First-principles data

crystal, symmetry, system, method, remark, result, experiment
Fe3Mn (110) surface, P4/mmm, 3.9 Å thick film, PBEsol, -, electronic density of states near the Fermi level (within about 0.2 eV) 1.120 states/eV per atom; degree of spin polarisation around E_F -59.40 %; largest local magnetic moment (spin contribution) 3.878 Bohr magnetons, -
AgInTe2, Pna21, "Cd substituting for In, 1 in 8", PET-OMat-S (machine-learned potential), -, substitutional energy 0.23 eV, -
Sn3Zr2S5Se5, Cm, -, r²SCAN, doubtful: it includes the strain energy of another functional's geometry, ΔH_f -0.91 eV per atom, -
NiBaO2, -, "slab cut parallel to the (100) plane, ~14 Å thick, outermost O replaced by S", PBEsol, -, electronic density of states near the Fermi level (within about 0.2 eV) 0.288 states/eV per atom; degree of spin polarisation around E_F 12.12 %; largest local magnetic moment (spin contribution) 0.152 Bohr magnetons, -
CuPd3Sr2Sb4, P-4m2, "substitutional Sn on the Sb site (site 3 of 3), 1-in-16 replacement", BEEF-vdW, -, electronic density of states near the Fermi level (within about 0.4 eV) 0.404 states/eV per atom, -
CaCsSbBr6 (11-20) surface, P312, 14.7 Å thick film, HISS, -, EA 3.19 eV, -
orthorhombic NbCaO3, -, -, r²SCAN, -, mean atomic volume 12.2 Å^3/atom, -
Al2In5As4Sb3, Cm, "substitutional Ga on the Al site (next to 3 As and 1 Sb), 1-in-6 replacement", PBEsol, -, substitutional energy 0.21 eV, -
ZnIr3V2, P4/mmm, "neutral Zn-on-vanadium antisite defect, vs. pure elements, 24 atoms/cell", r²SCAN, -, defect formation enthalpy ΔH_f 0.60 eV, -
Ta4B3Sn, P63/mmc, "neutral Ta vacancy (3-fold site), 48-atom cell, from the pure elements", r²SCAN, -, defect formation enthalpy ΔH_f 3.54 eV, -
Ag3Li2Lu, P-3m1, -, SOGGA, -, mean atomic volume 17.5 Å^3/atom, -
Mo2CoNi2Si4, P-3m1, -, HSE06, doubtful: it includes the strain energy of another functional's geometry, ΔH_f -0.05 eV per atom, -
TiBaO3, C2221, -, DD-RSH-CAM, -, calculated width of the largest electronic gap close to E_F 4.768 eV; calculated HOMO-LUMO gap 4.768 eV, "TiBaO3 (tetragonal, P4mm): band gap = 3.3 eV"
NaO (010) surface, Immm, 4.8 Å thick film, r²SCAN, -, ionisation energy 3.83 eV, -
AgK2Sb, Cmcm, -, HSE06, -, bulk modulus 18 GPa, -
BiScBa2O6, Fm-3m, "neutral O self-interstitial, 30-atom supercell", HSE06, -, calculated width of the largest electronic gap close to E_F 3.575 eV; calculated HOMO-LUMO gap 3.575 eV, -
Zn10Ni2Sc, P-1, -, HSE03, -, electronic density of states near the Fermi level (within about 0.4 eV) 0.354 states/eV per atom, -
ScCu2Al, Fm-3m, "(110) surface, 4.3 Å film", r²SCAN, -, work function φ 3.71 eV, -
Bi2O2Te, I4/mmm, -, HSE06, -, calculated width of the largest electronic gap close to E_F 0.290 eV; calculated HOMO-LUMO gap 0.290 eV, -
Cu2Au8Mn, -, "slab cut parallel to the (110) plane, ≈8-Å-thick layer with the outermost Au substituted by Ag, indices in the ordered crystal's lattice basis", PBEsol, -, electronic density of states near the Fermi level (within about 0.2 eV) 0.380 states/eV per atom; largest local magnetic moment (spin contribution) 4.127 Bohr magnetons, -
AlW2V3, P4/mmm, -, HSE06, -, electronic density of states near the Fermi level (within about 0.4 eV) 0.530 states/eV per atom, -
Al2TaTi5C4, P-3m1, "neutral Al-on-Ti antisite defect (site 2 of 3), vs. pure elements, 48 atoms/cell", r2SCAN+SOC, doubtful: it includes the strain energy of another functional's geometry, defect formation enthalpy ΔH_f 2.08 eV, -
Al6Ga4TiHf, I-42m, -, r²SCAN, -, mean atomic volume 17.2 Å^3/atom, -
AlZnAsS, R3m, -, r²SCAN, -, effective mass of electrons 0.20 m0, -